DFT results

When Sn substituting for Al at the 180° domain wall on (11-20) in wurtzite AlN (armchair polarity inversion boundary, +1 charge state, one defect for every 107 Å² of boundary) is calculated with r2SCAN+rVV10, the smallest Sn bond length, most stable domain-wall configuration is 2.03 angstrom, the Bader atomic charge of Sn in the minimum-energy configuration at the domain wall is 2.05 e, the shortest bond length of Sn in the energetically favoured domain is 2.03 angstrom and the Bader charge on Sn in the energetically favored domain is 2.05 e.